DFT results

compound  case  method  remark  mass-weighted atomic displacement on charge capture or emission, ΔQ (0/-2) [amu^½ Å]
O interstitial defect in the vicinity of the orthorhombic Hf0.5Zr0.5O2(100)/a-SiO2 interface  0.4 Å into the orthorhombic Hf0.5Zr0.5O2 from interface 2, bonded to 1 Hf + 1 Si + 1 Zr at charge +2, bonded to 1 Hf + 1 Si + 1 Zr at charge -2  HSE06  one site in one model; the defect moves or rebonds away from this site; this method missed its lab check; includes rebonding  16.0